{"formula": "SrAu6Ga", "sg": "#166", "xc": "r2SCAN meta-GGA", "reflectance (450 nm) [%]": 60, "reflectance (550 nm) [%]": 65, "reflectance (633 nm) [%]": 65, "reflectance (650 nm) [%]": 66}
{"formula": "Ti6RhAu", "sg": "#200", "xc": "r2SCAN meta-GGA", "reflectance (450 nm) [%]": 46, "reflectance (550 nm) [%]": 61, "reflectance (633 nm) [%]": 66, "reflectance (650 nm) [%]": 67}
{"formula": "MgNiCu", "sg": "#74", "xc": "r2SCAN meta-GGA", "reflectance (450 nm) [%]": 60, "reflectance (550 nm) [%]": 65, "reflectance (633 nm) [%]": 67, "reflectance (650 nm) [%]": 67}
{"formula": "VWB2", "sg": "Amm2", "xc": "r2SCAN meta-GGA", "reflectance (450 nm) [%]": 49, "reflectance (550 nm) [%]": 53, "reflectance (633 nm) [%]": 55, "reflectance (650 nm) [%]": 55}
{"formula": "MgCoSn3", "sg": "#12", "xc": "r2SCAN meta-GGA", "reflectance (450 nm) [%]": 63, "reflectance (550 nm) [%]": 60, "reflectance (633 nm) [%]": 59, "reflectance (650 nm) [%]": 59}
{"formula": "La2MgIr3As4", "sg": "#115", "xc": "r2SCAN meta-GGA", "reflectance (450 nm) [%]": 39, "reflectance (550 nm) [%]": 37, "reflectance (633 nm) [%]": 40, "reflectance (650 nm) [%]": 40}
{"formula": "Ti3SnB", "sg": "#194", "xc": "r2SCAN meta-GGA", "reflectance (450 nm) [%]": 51, "reflectance (550 nm) [%]": 39, "reflectance (633 nm) [%]": 45, "reflectance (650 nm) [%]": 46}
{"formula": "CoRh2Ir", "sg": "#139", "xc": "r2SCAN meta-GGA", "reflectance (450 nm) [%]": 74, "reflectance (550 nm) [%]": 76, "reflectance (633 nm) [%]": 77, "reflectance (650 nm) [%]": 77}